Crystal & Space group & Case & Method & Remark & E$_{surf}$ [J m⁻²] \\
\hline
LaPt$_2$Al$_3$(10-10) slab & No. 191 & - & r2SCAN meta-GGA & - & 1.2 \\
Sc4As3Te & Cmmm & (010) surface & r2SCAN meta-GGA & - & 0.6 \\
BiInTe2 & R-3m & (21-34) surface & r2SCAN+rVV10 & - & 0.4 \\
CsNd$_2$Ag$_3$Te$_5$(001) slab & No. 63 & - & r2SCAN+rVV10 & - & 0.4 \\
Nb$_3$Ru$_4$Zn(001) slab & No. 123 & - & r2SCAN meta-GGA & - & 2.5 \\
AgBi3 & Imm2 & (101) surface & r2SCAN+rVV10 & perhaps lowered by a distortion & 0.5 \\
CaRh$_3$(110) slab & No. 12 & - & r2SCAN meta-GGA & - & 1.6 \\
MgInGaO$_4$(11-23) slab & No. 160 & - & r2SCAN meta-GGA & - & 1.6 \\
ScFeGe & P-62m & (11-20) surface & r2SCAN meta-GGA & - & 1.6 \\
AgCuHgSnTe$_4$(112) slab & No. 82 & - & r2SCAN meta-GGA & - & 0.3 \\
ScTi$_2$N$_2$(105) slab & No. 71 & - & r2SCAN meta-GGA & - & 1.9 \\
CaYPt$_4$Si$_4$(001) slab & No. 99 & - & r2SCAN meta-GGA & - & 1.4 \\
BaPt & P63/mmc & (10-12) surface & r2SCAN+rVV10 & - & 0.9 \\
L10 CoPd(201) slab & - & - & r2SCAN meta-GGA & - & 1.9 \\
Li$_2$TeCl$_6$(10-11) slab & No. 162 & - & r2SCAN+D4 & - & 0.2 \\
BeCr2O4 & Pnma & (211) surface & r2SCAN+U & - & 2.0 \\